PBE0-D3(BJ)/SMD//B3LYP-D4 predicts that the aqueous cleavage of the Zn-O bond of Zn(OH)(H2O)2-OZn(OH)(H2O)2 (a cluster model of an oxide of In, Ga, Zn or Sn, such as IGZO or ITO) by Cl⁻ (plus 3 explicit H2O, etchant conc. 1 M, route beginning with attachment of the incoming group to the metal) (remark: this method missed its lab check; the metal has fewer neighbors than in many solids, so may react far more easily than its film; the metal may hold too few waters; ωB97M-V's barriers on metals are below measured ones; forms with a further bridge, which can be much lower, were left out) has an effective activation Gibbs energy at 25 °C (maximum rise above the lowest preceding minimum, reactants included) of 42.3 kJ mol⁻¹ and a base-10 logarithm of the per-bond Eyring rate in s⁻¹ at 25 °C and an etchant concentration of 1 mol L⁻¹ of 5.4.
PBE0-D3(BJ)/SMD//B3LYP-D4 predicts that aqueous-phase oxidation by peroxyacetic acid of the Si-Si bond in silicon modeled as a SiF3-Si(SiH3)3 cluster (3 additional explicit water molecules, 1 M etchant, stepwise oxidation) (remark: this method missed its lab check) has an effective activation Gibbs energy at 25 °C (maximum rise above the lowest preceding minimum, reactants included) of 37.7 kJ mol⁻¹ and a base-10 logarithm of the per-bond Eyring rate in s⁻¹ at 25 °C and an etchant concentration of 1 mol L⁻¹ of 6.2.
r2SCAN-D4/SMD//B3LYP-D4 predicts that the aqueous cleavage of the Si-Si bond of SiH-Si across the dimer of a nine-atom cage cut from Si(100) and capped with H (a cluster model of silicon) by water (neat H₂O, direct path not via an adduct, 3 added explicit H₂O) (remark: this method missed its lab check) has an effective activation Gibbs energy at 25 °C (maximum rise above the lowest preceding minimum, reactants included) of 91.8 kJ mol⁻¹ and a log10 of the reaction rate per bond in 1/s from the Eyring equation for pure water at 25 °C of -3.3.
PBE0-D3(BJ)/SMD//B3LYP-D4 predicts that OH⁻ attack on Si(OH)2F-F in water leading to Si–F cleavage (3 extra explicit H2O, [etchant] = 1 M, associative pathway) (remark: this method missed its lab check) has an effective activation Gibbs energy at 25 °C (maximum rise above the lowest preceding minimum, reactants included) of 56.5 kJ mol⁻¹ and a base-10 logarithm of the per-bond Eyring rate in s⁻¹ at 25 °C and an etchant concentration of 1 mol L⁻¹ of 2.9.
DLPNO-CCSD(T)/CBS//B3LYP-D4 plus ωB97M-V/SMD solvation gives aqueous-phase Si–C bond cleavage by H2O in Si(OH)3-CH2SiH3 (SiC or SiCO cluster model) (microsolvated by 3 additional waters, in pure water, associative channel) (remark: this method missed its lab check) an effective activation Gibbs energy at 25 °C (maximum rise above the lowest preceding minimum, reactants included) of 194.1 kJ mol⁻¹ and a log10 of the reaction rate per bond in 1/s from the Eyring equation for pure water at 25 °C of -21.2.
ωB97M-V/C-PCM//B3LYP-D4 predicts that the aqueous Ge(OH)3-H + HF reaction (Ge-H cleavage) (3 extra explicit H2O, [etchant] = 1 M, associative alternative to the lowest pathway found) (remark: this method missed its lab check; ωB97M-V's barriers for Ge and SiGe are far above those from measured etch rates) has an effective activation Gibbs energy at 25 °C (maximum rise above the lowest preceding minimum, reactants included) of 130.6 kJ mol⁻¹.
ωB97M-V/SMD//B3LYP-D4 gives cleavage of the Si–C bond in Si(OSiH3)2(OH)-CH3, a molecular model of low-k organosilicate glass, by the OH⁻ ion in water (3 extra explicit H2O, [etchant] = 1 M, associative pathway) (remark: this method missed its lab check) an effective activation Gibbs energy at 25 °C (maximum rise above the lowest preceding minimum, reactants included) of 139.9 kJ mol⁻¹, a base-10 logarithm of the per-bond Eyring rate in s⁻¹ at 25 °C and an etchant concentration of 1 mol L⁻¹ of -11.7 and a decimal logarithm of the second-order Eyring rate coefficient per bond in dm³ mol⁻¹ s⁻¹ at 25 °C and infinite dilution of -9.8.
LC-ωPBE-D3(BJ)/SMD//B3LYP-D4 gives the reaction of the GeO2 model cluster Ge(OH)3-OGe(OH)3 with two molecules of HF in water that breaks the Ge–O bond (3 more waters included explicitly, 1 mol dm⁻³ etchant with its components already associated, proceeds associatively) (remark: this method missed its lab check) an effective activation Gibbs energy at 25 °C (maximum rise above the lowest preceding minimum, reactants included) of 39.8 kJ mol⁻¹ and a log10 of the per-bond transition state theory rate in s⁻¹ at 25 °C with 1 M preformed etchant complex of 5.8.